First-principles data

DFT-PBEsol predicts that CsNbWO6 (space group No. 74) (+1.5% biaxial strain parallel to (100)) has an energy relative to the unstrained cell of 5.214 meV/atom and a mean in-plane stress, positive in tension of 3.829 GPa.

DFT-HSE06 predicts that AlB3As4 (space group No. 215) ((001) plane strained biaxially by -4.5%, remaining dimensions unchanged) (remark: doubtful: it includes the strain energy of another functional's geometry) has an energy relative to the unstrained cell of 79.08 meV/atom.

Stillinger-Weber (force field) gives ordered Cd0.25Zn0.25Hg0.5Te (space group No. 111) (ε_[001] = +2%, uniaxial) an energy relative to the unstrained cell of 1.464 meV/atom and a uniaxial stress, positive in tension of 0.733 GPa.

DFT-PBEsol gives Sc3BiO6 (space group No. 146) (ε_[0001] = +1%, uniaxial) an energy relative to the unstrained cell of 0.482 meV/atom and a uniaxial stress, positive in tension of 1.480 GPa.

DFT-PBEsol gives phenacite-type germanium nitride (-0.75% biaxial strain parallel to (0001)) an energy relative to the unstrained cell of 1.767 meV/atom and a mean in-plane stress, positive in tension of -3.090 GPa.

DFT-PBE gives K2Te (space group Fm-3m) (+3.6% shear strain between [001] and [110]) an energy relative to the unstrained cell of 1.223 meV/atom and a shear stress of 0.234 GPa.

EAM (force field) predicts that FeCo2Ni3 (space group P2/m) (+1% biaxial strain in the (001) plane) has an energy relative to the unstrained cell of 2.430 meV/atom and a mean in-plane stress, positive in tension of 3.341 GPa.

PET-OMat-S (machine-learned potential) predicts that ordered GaP0.2As0.8 (space group No. 160) (+0.5% biaxial strain parallel to (0001)) has an energy relative to the unstrained cell of 0.566 meV/atom and a mean in-plane stress, positive in tension of 0.747 GPa.

PET-OMat-S (machine-learned potential) gives ordered Ge0.5Si2.5N4 (space group No. 6) (+1% biaxial strain parallel to (001)) an energy relative to the unstrained cell of 2.828 meV/atom and a mean in-plane stress, positive in tension of 4.116 GPa.

AM05 gives Hf2TiSiO8 (space group No. 119) (ε_[110] = -1.2%, uniaxial) an energy relative to the unstrained cell of 0.863 meV/atom and a uniaxial stress, positive in tension of -1.806 GPa.

DFT-PBE predicts that ordered Ga0.5Al1.5O3 (space group No. 146) (+2.4% biaxial strain parallel to (0001)) has an energy relative to the unstrained cell of 15.64 meV/atom and a mean in-plane stress, positive in tension of 11.46 GPa.

MACE-MPA-0+D3(BJ) (machine-learned potential) gives a two-dimensional crystal of MoS2 (molybdenum disulfide) (biaxial strain ε∥ = +1%) an energy relative to the unstrained cell of 3.658 meV/atom and a mean in-plane stress, positive in tension of 1.950 N/m.

DFT-PBEsol predicts that Cu2O (cuprous oxide) (space group No. 224) (-0.75% biaxial strain parallel to (001)) has an energy relative to the unstrained cell of 0.229 meV/atom and a mean in-plane stress, positive in tension of -0.309 GPa.

DFT-PBE gives wurtzite mercury telluride (-1.2% biaxial strain parallel to (11-20)) an energy relative to the unstrained cell of 1.745 meV/atom and a mean in-plane stress, positive in tension of -0.639 GPa.

CHGNet 0.3.0 (machine-learned potential) predicts that β-silicon nitride (+1% biaxial strain parallel to (0001)) has an energy relative to the unstrained cell of 2.746 meV/atom and a mean in-plane stress, positive in tension of 4.212 GPa.

DFT-PBE gives ordered In0.4Ga0.6P0.2Sb0.8 (space group No. 160) (-3% biaxial strain parallel to (10-10)) an energy relative to the unstrained cell of 15.97 meV/atom and a mean in-plane stress, positive in tension of -2.796 GPa.

PW91 predicts that a sheet of PtPdSe2S2 (+1.5% uniaxial strain along a shortest lattice vector) has an energy relative to the unstrained cell of 1.886 meV/atom and a uniaxial stress, positive in tension of 0.734 N/m.

SevenNet-0 (machine-learned potential) predicts that Al3P2As (space group No. 156) (uniaxial [0001] strain of +1.5%, laterally clamped) has an energy relative to the unstrained cell of 2.190 meV/atom and a uniaxial stress, positive in tension of 2.142 GPa.

PET-OMat-S+D3(BJ) (machine-learned potential) gives CaCdZn2O4 (space group Amm2) (+1.5% biaxial strain in the (010) plane) an energy relative to the unstrained cell of 3.313 meV/atom and a mean in-plane stress, positive in tension of 2.374 GPa.

DFT-r2SCAN gives ordered K0.5Na0.5H (space group No. 123) (shear strain of +4.5% between the [110] and [001] directions) an energy relative to the unstrained cell of 1.730 meV/atom and a shear stress of 0.670 GPa.

CHGNet 0.3.0 (machine-learned potential) predicts that NbCd (space group No. 51) (-0.5% biaxial strain parallel to (001)) has an energy relative to the unstrained cell of 0.548 meV/atom and a mean in-plane stress, positive in tension of -0.939 GPa.

PET-OMat-S (machine-learned potential) predicts that Ir6Pt (space group No. 166) (ε_[0001] = +1%, uniaxial) has an energy relative to the unstrained cell of 2.167 meV/atom and a uniaxial stress, positive in tension of 4.742 GPa.

optB88-vdW predicts that InGa3Se2S2 (space group P3m1) (-1.5% biaxial strain in the (0001) plane) has an energy relative to the unstrained cell of 3.805 meV/atom and a mean in-plane stress, positive in tension of -1.588 GPa.

SevenNet-0 (machine-learned potential) predicts that ordered Mg0.75Zn0.25Te0.875Se0.125 (space group No. 44) (-1.5% biaxial strain parallel to (001)) has an energy relative to the unstrained cell of 3.261 meV/atom and a mean in-plane stress, positive in tension of -1.329 GPa.